Formula  Space group  System  Method  Remark  Result
Ti4S2Te5Se  -  sheet  HSEsol  doubtful  vacuum work function 4.85 eV
KBe2BO3F2  R32  neutral F vacancy, 36-atom cell  GGA-PBEsol  -  mean outward NN displacement Δr around the defect 0.078 angstrom; displacement d_max of the most displaced host atom 0.078 angstrom